DFT results

CuLa$_{3}$ [P4/mmm] was studied in GGA-PBEsol, where its Θ$_{D}$ (elastic) equals 188.2 K.

Within EAM (force field), Au$_{2}$Ni [C2/m] is found to have a compression modulus of 153 GPa.

the AlLuPt (001) surface [Pnma] (11.5 Å film) was studied in r²SCAN, where its E$_{surf}$ equals 1.70 J/m2.

Ag$_{2}$Au$_{6}$Sn [Immm] was studied in HSE, where its E$_{f}$ equals -0.05 eV atom⁻¹.

A Pt-on-Ni substitution ($\mathrm{Pt_{Ni}}$) in NiRh$_{5}$Ta$_{2}$ [Pbam] (1 in 4) was studied in r²SCAN, where its DOS within ~0.4 eV of E$_{F}$ equals 0.596 states/eV per atom.

A neutral Br interstitial ($\mathrm{Br_{i}}$) in BiBr$_{6}$InTl$_{2}$ [R3] (30-atom cell) was studied in WC, where its calculated largest eigenvalue gap in the neighborhood of the Fermi level equals 1.092 eV and its calculated gap between the highest occupied and lowest unoccupied levels equals 0.000 eV.

Within r²SCAN, a vanadium-on-La substitution in Cu$_{2}$La$_{2}$O$_{5}$ [Pbam] (1 in 8) (remark: doubtful) is found to have a substitution energy E$_{sub}$ of 3.42 eV.

The (11-20) surface of MgHg3S3Se [R3m] (10.4 Å film) was studied in HSE, where its calculated minimum direct band gap equals 1.620 eV.

Within r²SCAN, a Mn-on-Ir substitution ($\mathrm{Mn_{Ir}}$) in Ir$_{3}$Mo [P6$_{3}$/mmc] (1 in 18) is found to have a substitution energy E$_{sub}$ of 0.46 eV.

Within GGA-PBEsol, a neutral Sc vacancy (next to 3 C) in Sc8C3Se4O [R-3m] (32-atom cell) is found to have a DOS within ~0.4 eV of E$_{F}$ of 0.217 states/eV per atom.

Ga substituting for B in AlB2 [P6/mmm] (1 in 48) was studied in r2SCAN+D4, where its substitution energy E$_{sub}$ equals 3.58 eV.

A Pd-on-Si substitution ($\mathrm{Pd_{Si}}$) in hexagonal CrSi$_{2}$ (1 in 18) was studied in HSE, where its calculated largest eigenvalue gap in the neighborhood of the Fermi level equals 0.582 eV and its calculated gap between the highest occupied and lowest unoccupied levels equals 0.107 eV. Experiment gives undoped CrSi2 (C40, P6222) a band gap of 0.35 eV (single crystal).

Within HSE12, Au$_{2}$TaW$_{5}$ [P$\bar{4}$m2] is found to have a DOS within ~0.4 eV of E$_{F}$ of 0.618 states/eV per atom.

Within r²SCAN, Mo$_{8}$Nb [I4/mmm] is found to have a DOS within ~0.4 eV of E$_{F}$ of 0.565 states/eV per atom.

Within r²SCAN, the (11-20) surface of MgB [R-3m] (7.8 Å film) is found to have an average nearest-neighbor distance of 2.041 Å, a height difference between the highest and lowest nuclei in the film of 6.551 Å and a smallest interatomic separation of 1.593 Å.

Within r²SCAN, a Ge-on-Sn substitution ($\mathrm{Ge_{Sn}}$) (8-fold site) in Ga$_{2}$In$_{5}$Sn$_{4}$ [C2/m] (1 in 12) is found to have a lattice constant a of 20.02 Å, a lattice parameter b of 3.258 Å, a c-axis lattice parameter of 8.832 Å, an average of the 8 shortest interatomic distances from the doping site of 3.028 Å and a change in average atomic volume of -0.659 %.

Within r²SCAN, ordered In$_{0.5}$Ga$_{1.5}$NAs [Cmm2] is found to have a lattice constant a of 7.258 Å, a lattice parameter b of 7.443 Å and a c-axis lattice parameter of 5.204 Å.

Within r²SCAN, a S-on-Se substitution ($\mathrm{S_{Se}}$) in a sheet of BiBrSe (1 in 12) (remark: doubtful) is found to have an electron affinity of 4.56 eV.

ordered Cd$_{0.5}$Hg$_{0.5}$S [Cmmm] was studied in TM, where its formation energy referenced to the P42/mnm phases of HgS and CdS equals 4.938 meV per atom.

Ru substituting for Ni in NiTa2O6 [P42/mnm] (1 in 4) was studied in r²SCAN, where its net magnetic moment of the simulation cell (spin only) equals 6 Bohr magnetons and its maximum local spin moment equals 1.691 Bohr magnetons.

A (001) film of Co2Pt (about 11 Å thick, with Fe for the outermost Co) was studied in GGA-PBEsol, where its average nearest-neighbor distance equals 2.503 Å, its vertical height h between the lowest and highest atoms equals 9.089 Å and its substituent–host NN distance in the slab equals 2.453 Å.

A neutral Cu vacancy ($\mathrm{V_{Cu}}$) in Cu$_{2}$Sb$_{2}$SnSr [P$\bar{3}$m1] (24-atom cell) was studied in HSE, where its DOS within ~0.4 eV of E$_{F}$ equals 0.193 states/eV per atom.

AsF$_{10}$Ge$_{2}$Sb [P1] was studied in DFT-LDA (remark: doubtful), where its electron band mass equals 1.15 m₀.

Within GGA-PBEsol, the PtSiY$_{2}$ (010) surface [Amm2] (4.0 Å film) is found to have an electron affinity of 2.23 eV.

Within MACE-MPA-0 (machine-learned potential), Ag$_{3}$NiPd$_{4}$ [Fmmm] is found to have a compression modulus of 121 GPa.

A (110)-oriented slab of Ga$_{2}$Pd$_{2}$PtRh (about 7 Å thick (on the ordered crystal's own axes)) was studied in HSE, where its electron work function equals 4.63 eV.

Within SCAN+rVV10, the (100) surface of NaLiZnO2 [C2/m] (5.3 Å film) is found to have an ionisation energy of 4.06 eV.

A sheet of ZnAs2F12 [P-1] (2 layers) was studied in r²SCAN, where its ionisation energy equals 11.26 eV.

ordered In$_{0.5}$Ga$_{0.5}$Se$_{0.25}$Te$_{0.75}$ [P3m1] was studied in r2SCAN+D3(BJ), where its calculated largest eigenvalue gap in the neighborhood of the Fermi level equals 0.359 eV and its calculated gap between the highest occupied and lowest unoccupied levels equals 0.359 eV.

W2Mo2S5Se3 [Cm] was studied in DD-RSH-CAM, where its calculated largest eigenvalue gap in the neighborhood of the Fermi level equals 1.385 eV and its calculated gap between the highest occupied and lowest unoccupied levels equals 1.385 eV.

Within N12, a Zn-on-Ag substitution ($\mathrm{Zn_{Ag}}$) in AgFRaS [P4/nmm] (1 in 8) is found to have a substitution energy E$_{sub}$ of 0.55 eV.

Within r2SCAN+rVV10, a Cl-on-N substitution ($\mathrm{Cl_{N}}$) in MoN [P6$_{3}$/mmc] (6.25% Cl) is found to have a DOS within ~0.4 eV of E$_{F}$ of 0.460 states/eV per atom.